Sc3Cu4Si4 (space group Immm, no. 71) by DFT (r2SCAN) -> interband ε2 (3 eV) 17, interband ε2 (5 eV) 10
YbPtIn4 (space group Cmcm) by DFT (r2SCAN) -> interband ε2 (0.5 eV) 113, interband ε2 (0.75 eV) 54, interband ε2 (1 eV) 34, interband ε2 (1.25 eV) 29, interband ε2 (1.5 eV) 31, interband ε2 (2 eV) 26
PbCl3 (space group Pmmn, no. 59) by r²SCAN+rVV10 -> interband ε2 (0.5 eV) 0.00, interband ε2 (0.75 eV) 0.00, interband ε2 (1 eV) 0.00, interband ε2 (1.25 eV) 0.02, interband ε2 (1.5 eV) 0.08, interband ε2 (2 eV) 0.19
HfVCo4 (space group F-43m, no. 216) by DFT (r2SCAN) -> interband ε2 (0.5 eV) 91, interband ε2 (0.75 eV) 73, interband ε2 (1 eV) 61, interband ε2 (1.25 eV) 55, interband ε2 (1.5 eV) 33, interband ε2 (2 eV) 25